With r²SCAN, we obtain for HfTiNi₂(100) [P2₁/m] (film 4.7 angstroms in thickness) a mean nearest-neighbor separation of 2.530 Å, a film thickness measured between the outermost atomic centers of 2.579 Å and a closest atom–atom distance of 2.492 Å.

With r²SCAN, we obtain for In_Al in CuGa₄Al [I4/mcm] (1 in every 4 substituted) an electronic DOS in a window of about ±0.4 eV centered on the Fermi energy of 0.295 states/eV per atom.

With r²SCAN, we obtain for Pd₆MnNiS₈ [P2/m] an average nearest-neighbor distance around Ni (CN = 4) of 2.206 Å and an average nearest-neighbor distance around Mn (CN = 4) of 2.361 Å.

Calculations on Pd₂InS₃ [P-3m1] with HSE yield an electronic DOS in a window of about ±0.4 eV centered on the Fermi energy of 0.336 states/eV per atom.

Calculations on Vac_P[0] (site 5 of 5) in Ga₈P₅As₃ [P1] (32-atom simulation cell) with DFT-LDA yield a calculated energy gap between occupied and unoccupied states of 0.000 eV.

Calculations on a two-dimensional structure of As₂O₃ [C2] (2-layer) with PET-MAD-S 1.6+D3(BJ) (machine-learned potential) yield a cleavage energy of 0.22 J m⁻².

With HSE, we obtain for Hf₄TiC₂N₃ [Immm] an electronic DOS in a window of about ±0.4 eV centered on the Fermi energy of 0.254 states/eV per atom.

Calculations on UPdGa(10-10) [P-62m] (film 5.9 angstroms in thickness) with MACE-MPA-0 (machine-learned potential) yield a surface formation energy of 1.49 J m⁻².